DFT results

compound; space group; system; method; calculated width of the largest electronic gap close to E_F [eV]; calculated energy of the lowest unoccupied state relative to the highest occupied state [eV]
tetragonal Ta2ZnN4; I41/amd; Ga-for-Zn substitution, 1 in 4; r2SCAN+D3(BJ)-ATM; 0.636; 0.000